| crystal | symmetry | case | theory | remark | result |
|---|---|---|---|---|---|
| (2×1)-reconstructed Ge(100) surface with each dimer atom capped by a single H | - | band of the C-H stretch of CH2 bonded to C and N (the lower in wavenumber of 2 such; one mode per cell) at the reacting site after the step Ge-H* + Hf(NEtMe)4 → Ge-NEtMe* + HfH(NEtMe)3, 1.3 nm² cell | r2SCAN+rVV10 | the product may have lower forms | average length of the stretching bonds 1.107 Å; bond-parallel Cartesian force constant k<sub>∥</sub> between the two bonded atoms 25.7 eV/Å² |
| non-crystalline InGaZnO<sub>4</sub> formed by cooling at 270 kelvin per picosecond | - | O atom (neighbours In at 2.09 Å (which has 6 O), In at 2.10 Å (5 O), In at 2.30 Å (6 O)), defect-free, quenched sample 8, rearranged to a lower form, 1 eV broadening, energy scale calibrated to ZnO's measured peak | LAK with a full core hole on r2SCAN geometries | not checked against measurements; a learned potential made the glass | σ<sub>peak</sub> (O K-edge absorption, 1st of 3 peaks) 0.95 Mb; cross section at the 2nd of 3 maxima in the O K-edge NEXAFS 0.78 Mb; σ<sub>abs</sub> at the 3rd of 3 O K-edge peaks 0.42 Mb |
| a single Ni adatom at an A step (with a square microfacet) of Ag(111) | - | - | transition-state theory on PBEsol with r2SCAN+rVV10's prefactor | the same calculation in r2SCAN+rVV10 missed its lab check on barriers; functionals disagree on its spin | hopping rate per path for step descent at 25 °C 1.1 s⁻¹; hopping rate per path for step descent at 100 °C 330 s⁻¹; hopping rate per path for step descent at 250 °C 220000 s⁻¹; hopping rate per path for step descent at 400 °C 8.1e+06 s⁻¹ |
| hydroxylated α-Al2O3(0001), with 15.3 bridging OH per nm² | - | reaction O-H* + (O)2GaMe* → (O)3Ga* + CH4 (later ligand exchange; following O-H* + GaMe3 → O-GaMe2* + CH4 and then O-H* + O-GaMe2* → (O)2GaMe* + CH4; the grafted Ga is bonded to two O and one OH of the surface), 1.37 nm² cell | transition-state theory on HSE06-D3(BJ)//r2SCAN+rVV10 | r2SCAN+rVV10 missed its lab check on barriers | decimal log of the per-second rate constant for surmounting the reaction barrier at 100 °C -7.7; decimal log of the per-second rate constant for surmounting the reaction barrier at 200 °C -3.3; decimal log of the per-second rate constant for surmounting the reaction barrier at 300 °C -0.4; decimal log of the per-second rate constant for surmounting the reaction barrier at 400 °C 1.6 |
| Ni(cyclo[C(CHCH<sub>3</sub>)CHCHCHCH]) adsorbed on Al-terminated NiAl(100) | - | - | rev-vdW-DF2 | this method missed its lab check | E<sub>form</sub> (ref. Ni(s), CH<sub>4</sub>(g), H<sub>2</sub>(g)) 4.77 eV |
| polar orthorhombic ZrO<sub>2</sub> (space group 29) with cation-site Mg at 6.25% and compensating O vacancies on 3.12% of the O sublattice | - | (001) film at +2% biaxial strain, one quasi-random Zr30Mg2O62 cell, uniform polarization reversal through the tetragonal structure | r2SCAN+rVV10 | not checked against measurements; the tetragonal structure is distorted | activation barrier for ferroelectric switching 15.2 meV per formula unit; reaction energy of polarization switching, E<sub>final</sub> − E<sub>initial</sub>, without dopant rearrangement 2.0 meV per formula unit; P<sub>s</sub> along c (ΔP/2) 37.9 μC/cm2 |
| SiH<sub>2</sub>I<sub>2</sub>* → SiH<sub>2</sub>I* + I* on Ni-precovered, Si-terminated NiSi<sub>2</sub>(111) (15.6 Ni/nm²) | - | 1.15 nm² cell | r2SCAN+rVV10//rev-vdW-DF2 | the same calculation in rev-vdW-DF2 missed its lab check on clean surfaces' barriers | reverse activation barrier from the separately adsorbed products 0.83 eV; E<sub>TS</sub> relative to the gas-phase reactant -3.06 eV |
| the reaction CoCp(CO)2* → Co(CO)2* + (Cp)* on Co/Si-terminated CoSi(100) precovered with 5.1 CH3 per nm² | - | 1.56 nm² cell | RPBE//rev-vdW-DF2 | DFT didn't follow the whole path; the reactant is unbound in this method, so this means little | energy barrier for the surface reaction from the adsorbed initial state 1.22 eV |
| Ga-substituted Ti(0001) (one host atom replaced in the top layer) | - | - | rev-vdW-DF2 | magnetic, but relaxed without spin; not fully relaxed | height of the gallium atom over the uppermost atoms of the pristine surface 0.21 Å; Ga displacement from the ideal lattice site 0.21 Å; shortest Ga–Ti distance 2.87 Å; Ga Bader charge -1.16 e; largest atomic displacement in the host lattice 0.08 Å |
| aminated monoclinic HfO2(001), with 3.8 bridging NH2 and 3.8 bridging OH per nm², then modified (added HCl: 5.7 per nm²) | - | recoil ejection of Cl from the surface, kick along the outward normal to the Cl atom, which has no covalent bonds to the surface and lies 0.08 Å below the highest atom, 1.06 nm² cell at 0 K | r2SCAN molecular dynamics | not checked against measurements | estimated outward kinetic energy E<sub>k</sub> retained by the chlorine atom after ejection by a recoil of 7.684 eV 1.26 eV |
| NbC | Fm-3m | Rh migration by the vacancy mechanism, on C's site, paired with a vacancy of C | PBEsol on r2SCAN geometries | not checked against measurements; the ideal crystal is unstable in this method | solute–vacancy binding enthalpy at 0 K (positive when the pair is bound) 0.01 eV |
| β-Si<sub>3</sub>N<sub>4</sub> (0001) with surface densities of 6.0 nm⁻² for NH<sub>2</sub> and 6.0 nm⁻² for NH | - | C atom (in a molecule with no bond to the surface; bonded to 3 H and N; one of 6 alike) of intact adsorbed ZrCp(NMe2)3, coverage 0.67 per nm² | HSE06 ΔSCF on r2SCAN+rVV10 geometries | its lab check passed, but had no case like this | C 1s core-level binding energy (CLBE, from the surface's pre-adsorption vacuum level, aligned to one measured peak) 289.83 eV |
| YAG (Y<sub>3</sub>Al<sub>5</sub>O<sub>12</sub>) | - | Cr at an interstitial site (Cr<sub>i</sub>) | DD-RSH-CAM | a lower state may be missing; less sure for a partly filled d or f shell; the host's gap may be too wide; this method missed its lab check | E(3+/4+) - E<sub>VBM</sub> 1.21 eV; E<sub>CBM</sub> - E(3+/4+) 6.87 eV; E(2+/3+) - E<sub>VBM</sub> 4.16 eV; E<sub>CBM</sub> - E(2+/3+) 3.92 eV; E(+/2+) - E<sub>VBM</sub> 6.09 eV; E<sub>CBM</sub> - E(+/2+) 1.99 eV |
| HF + H<sub>3</sub>O⁺ etching of the Si-O bond of Si(OH)<sub>3</sub>-OPO(OH)<sub>2</sub>, a cluster model of phosphosilicate glass, in water | - | 3 further explicit waters, etchant at 1 mol/L, its parts already together, associative path | DLPNO-CCSD(T)/CBS//B3LYP-D4 plus ωB97M-V/SMD solvation | this method missed its lab check | free energy of intermediate 2 (an adduct) with respect to the isolated reactants at 25 °C -13.1 kJ/mol |
| Te at the Cu/β-Si<sub>3</sub>N<sub>4</sub> coincidence phase boundary, (111) plane of Cu against (0001) plane of β-Si<sub>3</sub>N<sub>4</sub> | - | one solute atom per 0.50 nm², matched at 9:1 surface cells, rotated by 0°, Si3N4 strained by -0.3% and -0.3% | DFT-PBEsol | not checked against measurements; an idealized interface, with no sites tried inside the Si3N4 | segregation energy at the preferred site with respect to the substitutional position in bulk Cu (negative = exothermic) -0.88 eV |
| bare (-111) surface of monoclinic ZrO<sub>2</sub> | - | reaction Zr(tfac)3* + Htfac(g) → Zr(tfac)4* + H* (on O) (tfac = trifluoroacetylacetonate) at a top Zr atom (originally bonded to 6 O), 1.33 nm² cell | ωB97M-V//r2SCAN+rVV10 | not checked against measurements; a state may be metastable; crowded by its periodic images | ligand-uptake reaction energy -1.80 eV |
| a-In–Ga–Zn–O with cation ratio In:Ga:Zn = 2:1:3 | - | In atom (with a share of the trapped electrons; neighbours O at 2.12, 2.18 and 2.23 Å; nearest metal In at 3.05 Å; 3.04 Å from the defect) at an O vacancy holding one H (charge -1; as H on metal; the missing O was bonded to 2 In and 2 Zn; nearest metals Zn at 1.8 Å, Zn at 1.9 Å, In at 2.4 Å, In at 3.1 Å and Zn at 3.5 Å) | HSE06 on r2SCAN geometries | such values missed their lab check, which had only other elements; a learned potential made the glass; the structure isn't a minimum in HSE06; it may ionize in a larger cell; metals trap two of the electrons, and in HSE06 such forms are almost never as stable as charge +1 | ¹¹⁵In quadrupolar coupling constant C_Q 338 MHz; EFG asymmetry parameter η 0.35 |
| amorphous Ga-Zn oxide (Ga:Zn = 1:5) | - | O atom (bonded to 1 Ga and 2 Zn; 2.91 Å from the defect) at an O vacancy holding two H (charge 0; as two H on metals; the missing O was bonded to 1 Ga and 3 Zn; nearest metals Ga at 1.6 Å, Zn at 2.1 Å, Zn at 2.2 Å, Zn at 3.0 Å and Zn at 3.5 Å) | HSE06 on r2SCAN geometries | such values missed their lab check; a learned potential made the glass; includes a lasting rearrangement of the glass | ¹⁷O C_Q 5.41 MHz |
| bulk CdTe (F-43m) in which 6.25% of the cadmium sites are occupied by copper (impurity density 9.0×10²⁰ cm⁻³) | - | periodic array of neutral dopants, at the undoped r2SCAN+rVV10 lattice, no spin-orbit coupling | HSE06 on r2SCAN geometries | not checked against measurements | rms hole–impurity matrix element times supercell volume at momentum transfer 0.68 Å⁻¹, 0.19 eV from the band edge 120 eV Å³ |
| wurtzite AlN | P63mc | B on Al's site next to a vacancy of Al, charge -3, C1 symmetry | PBEsol at r2SCAN's lattice | the structure may be metastable in r2SCAN | minimum B-N bond distance at the defect site 1.516 Å |
| silicon (100) surface (2×1) whose dimers each carry one hydrogen atom and one OH group, with all the groups on the same side of the row | - | intact adsorbed imidazole, coverage 0.85 per nm² | r2SCAN on r2SCAN+rVV10 geometries | the surface is metastable, as it has a lower form | ΔE<sub>vac</sub> relative to the adsorbate-free surface -0.43 eV |
| Mo | Im-3m | pair of off-center substitutional F atoms on Mo sites, 108-site supercell, 2.32 Å apart, on lattice sites 2.73 Å apart, sharing no host neighbours, each F beside 4 Mo | RPBE on rescaled r2SCAN geometries | the same calculation in r2SCAN missed its lab check on indium's pairs in Cu and Ag; may include binding to the vacancy beside F; the interaction reaches far, so further shells and periodic images may matter | binding energy (positive for attraction) 1.967 eV |
| the reaction CCCC(CF3)O* → CCCC(CF2)O* + F* on Al/Cu-terminated θ-CuAl2(101) | - | - | harmonic transition-state theory on optB88-vdW//rev-vdW-DF2 | the same calculation in rev-vdW-DF2 missed its lab check on barriers; the surface itself rearranges | log10 of the forward rate constant in s⁻¹ at 200 °C 9.3; log10 of the forward rate constant in s⁻¹ at 300 °C 9.9; log10 of the forward rate constant in s⁻¹ at 400 °C 10.3; 300 °C reverse rate constant per site at unit coverages, log10(k/s⁻¹) -1.3 |
| bilayer of GaSe-type GaInSe2 (Se-In-Ga-Se from the bottom) on SnSe2 in AbC AccA stacking | - | sites lettered from the bottom, anions in capitals, strained to a common lattice | DFT (LDA) | not checked against measurements | vertical separation between the closest atomic planes of neighboring layers 2.889 Å; electrostatic potential difference (vacuum above minus vacuum below) 358.1 mV; ω<sub>shear</sub> (rigid layers) 15.9 cm-1; interlayer breathing mode frequency in the rigid-layer approximation 27.8 cm-1 |
| aqueous conversion of [Co(CH2N5)(CH3N5)(OH)(H2O)3]⁺ (octahedral, singlet, ligand bound by 2 ring N, protonated at ring N) to [Co(CH2N5)2(H2O)4]⁺ (octahedral, singlet, ligand bound by 2 ring N) | - | balanced by liquid water; ligand, in any protonation state: 5-aminotetrazolate | ωB97M-V/SMD//B3LYP-D4 with no outer waters | not checked against measurements | standard-state Gibbs free energy change (25 °C) 16.4 kJ/mol |
| the aqueous cleavage of the Zn-Te bond of Zn(OH)(H2O)2-TeH (a cluster model of ZnTe) by acid hydrolysis with H3O⁺ | - | 3 further explicit waters, etchant at 1 mol/L, hydrolysis | PBE0-D3(BJ)/SMD//B3LYP-D4 | this method missed its lab check; the metal has fewer neighbors than in many solids, so may react far more easily than its film; the metal may hold too few waters; ωB97M-V's barriers on metals are below measured ones | free energy of activation ΔG<sub>act</sub> (25 °C, max. rise from reactants or any prior minimum) 50.2 kJ/mol; per-bond log10 TST rate (rate in s⁻¹) for 1 M etchant at T = 25 °C 4.0 |
| α-cristobalite SiO2(101) with 4.9 single silanols per nm² | - | band of the torsion of OH bonded to Si (2 modes per cell) at the reacting site before the step O-HfCl3* + glycol → O-HfCl2(OCH2CH2OH)* + HCl (earlier: HfCl4 binds at O-H and loses Cl as HCl), 1.6 nm² cell | DFT-PBEsol | not checked against measurements; less sure, as it couples to atoms that were held; rough, from few k-points | infrared intensity per cell, sum of the two in-plane polarizations 210 km/mol |
| Rh | Fm-3m | decohesion at a (111) layer of hafnium atoms substituting for rhodium, 4.0 Hf per nm² or 1 per 4 primitive cells of the plane, neutral cell, cut between atomic planes 2.19 Å apart | DFT-r2SCAN | this method missed its lab check; r2SCAN probably overstates the clean faces' magnetism | E<sub>seg</sub> per Hf atom (bulk → relaxed cleavage surface, negative values weaken cohesion) 0.10 eV; relative change in relaxed cleavage energy compared with the pristine crystal 1.4 % |
| TiO<sub>2</sub>(101) (anatase, clean surface) | - | ordered monolayer of the carboxylic acid C12H24O3 (R-COOH → RCOO* + H*, R = 11-hydroxyundecyl, H* on a surface anion), 2.58 molecules per nm², 1 per cell | rev-vdW-DF2 | this kind of calculation missed its lab check; such changes were mostly too negative | work function change upon coating (vacuum level shift, no band bending) -1.26 eV |
| amorphous ternary oxide containing gallium and zinc in a mole ratio of 5 to 1 | - | Ga atom (bonded to 4 O; 3.83 Å from the defect) at interstitial H (charge +1; as a hydroxyl; nearest metals Ga at 2.3 Å, Ga at 2.4 Å, Ga at 2.6 Å, Zn at 2.6 Å and Ga at 3.1 Å) | DFT-r2SCAN | such values missed their lab check; a learned potential made the glass | ⁷¹Ga quadrupole coupling C_Q (eQV_zz/h) -10.6 MHz; EFG asymmetry parameter η 0.86 |
| C | Fd-3m | W on C's site, charge 0, spin 1, about Td symmetry, nucleus: C with 4 C at 1.52 to 1.54 Å, 5.07 Å from the atom with the most spin, mean of 12 alike | PBEsol on HSE06 geometries | - | ¹³C Fermi contact term a 1.37 MHz; b(¹³C) (where A∥ = a + 2b) 0.14 MHz; Voronoi atomic spin population ρ 0.001 electrons |
| pristine monoclinic ZrO<sub>2</sub>(-111) | - | surface Zr atom (bonded to 6 O, and to S of the adsorbate; 1.1 Å below the adsorbate-free surface's top heavy atom) beside intact adsorbed MeSH, coverage 0.75 per nm² | HSE06 ΔSCF on r2SCAN+rVV10 geometries | its lab check passed, but had no case like this; at best metastable, as a reacted form is lower; less sure for a transition metal in a compound | zirconium 3d5/2 core-electron binding energy shift (ΔCEBE) from the same level in the substrate 0.09 eV |